compound; system; functional; remark; O 1s ΔBE due to the defect (initial state, single atom, r = 2.4 Å from the defect centre) [eV]; O 1s ΔBE due to the defect (initial state, single atom, r = 2.6 Å from the defect centre) [eV]; O 1s ΔBE due to the defect (initial state, single atom, r = 2.8 Å from the defect centre) [eV]; Si 2p ΔBE due to the defect (initial state, single atom, r = 2.8 Å from the defect centre) [eV]; O 1s ΔBE due to the defect (initial state, single atom, r = 2.9 Å from the defect centre) [eV]; defect-induced O 1s core-level binding energy shift (initial-state approximation, single atom at 3.1 Å from the defect centre, lower-valued of 2 groups there) [eV]
SiO2/Si(111); "interstitial H (charge -1; 2.4 Å into the amorphous SiO2 from the interface; nearest its centre are H at 0.0 Å, H at 0.7 Å and O at 2.4 Å) in a stack"; PBEsol on HSE06 geometries; "atoms' shifts narrowly missed their lab check; one small model of the interface; a bond of the stack has broken"; -0.29; -0.29; -0.22; -0.25; -0.22; -0.30